r²SCAN gives the 151Eu Mössbauer parameters of EuFe2Si2 (I4/mmm) an isomer shift against EuF3 (Eu) of -5.9 mm/s, a quadrupole coupling (Eu) of -7.47 mm/s, a field gradient Vzz (Eu) of -5.94 ×10²¹ V/m² and a field gradient's asymmetry (Eu) of 0.05.
r2SCAN+rVV10 predicts that Rb2AgAmBr6 (C2/m) has an effective density of valence states at 300 K of 6e+19 per cm³, a distance to the next valence band of its spin of 0.05 eV and a distance to the valence top of the other spin of 0.62 eV.